Calculated properties

Compound  Theory  Remark  Ev(GdScO3) - Ev(DyNiSb) [eV]  Ec(GdScO3) - Ec(DyNiSb) [eV]
gadolinium scandate (100) (Pnma)/DyNiSb(110) (F-43m) interface  r2SCAN+rVV10 with HSE06 band edges  4f levels left out  -4.26  1.59